Within r²SCAN, tetragonal TiZn₂Ga (112) (space group P4/mmm) is found to have a surface energy σ of 1.77 J/m².
Within r²SCAN, hexagonal TmFe₃Si₂ (213̄1) (space group P6/mmm) is found to have a surface energy σ of 2.09 J/m².
orthorhombic La₃ZnO₆ (010) (space group Cmc2₁) was studied in r²SCAN, where its surface energy σ equals 0.80 J/m².
The (11-20) surface of InVCl3 (space group P63cm) was studied in r²SCAN+rVV10, where its surface energy σ equals 0.18 J/m².
Within RPBE, the (110) surface of Bi4As3Te (space group Pm) is found to have a surface energy σ of 0.14 J/m².
The (111) surface of Y8MnSc18N27 (space group C2/m) was studied in r²SCAN (remark: may be polar), where its surface energy σ equals 1.62 J/m².
orthorhombic BaSr₂RhO₅ (013) (space group Immm) was studied in r²SCAN, where its surface energy σ equals 1.10 J/m².
monoclinic AlSn₁₆(BF₄)₇F₂₈ (201̄) (space group Cm) was studied in r²SCAN+rVV10, where its surface energy σ equals 0.21 J/m².